Calculated properties

Compound & Space group & Method & Remark & Formation energy from the elements [eV/atom] \\
\hline
La2Cu2O5 & C2/m & WC & doubtful: it includes the strain energy of another functional's geometry & -2.32 \\